crystal & case & theory & remark & standard deviation of the whole ESR pattern from In, Ga and H hyperfine splittings [mT] & standard deviation of the whole ESR pattern from In, Ga and H hyperfine splittings (without the nucleus that adds most) [mT] & participation ratio of the spin (as a share of a cell of about 170 atoms) \\
\hline
amorphous InGaZnO4 (cooled at 3 K/ps) & O vacancy (charge +1; the missing O was bonded to 3 Ga; nearest metals Ga at 1.9 Å, Ga at 1.9 Å, Ga at 2.2 Å, Ga at 2.9 Å and Zn at 3.4 Å) & LAK on r²SCAN geometries & not checked against measurements; a learned potential made the glass; this form is never the stable one in HSE06 & 58.0 & 9.5 & 0.046 \\